With TASK on r²SCAN geometries, we obtain for SiGe:V (F-43m, N_V = 3.7×10²⁰ cm⁻³, 1.56% of Si sites) (ordered-alloy model without spin-orbit coupling, periodic arrangement of neutral dopant atoms, undoped bulk r2SCAN cell dimensions) (remark: not checked against measurements) an average energy of the spin-majority V d-derived level within the conduction band, referenced to the valence-band maximum of 1.37 eV, a majority-spin conduction-band V d level, bottom relative to E_VBM of 1.09 eV, a majority-spin V d CB resonance, upper edge above Ev of 1.61 eV, a majority-spin CB V d level occupation of 0.0 % and a vanadium share of the majority-spin V d band in the conduction band of 48 %.